Sr4BiTe2Br (space group I4/mmm), (100) surface plane, 6.6 Å slab
functional: HSE06
mean distance to the nearest neighbour: 3.282 Å
distance between the film's outermost nuclei: 4.008 Å
shortest distance between two atoms: 3.275 Å

Ag2In3 (space group C2/m), (100) surface plane, 9.0 Å slab
functional: r²SCAN
mean distance to the nearest neighbour: 2.874 Å
distance between the film's outermost nuclei: 7.731 Å
shortest distance between two atoms: 2.853 Å

hexagonal La2O2S, (11-20) surface plane, 8.0 Å slab
functional: r²SCAN
mean distance to the nearest neighbour: 2.423 Å
distance between the film's outermost nuclei: 6.199 Å
shortest distance between two atoms: 2.269 Å

CaMg2Ir (space group Cmcm), (001) surface, 12.0 Å film
functional: r²SCAN
mean distance to the nearest neighbour: 2.747 Å
distance between the film's outermost nuclei: 10.94 Å
shortest distance between two atoms: 2.661 Å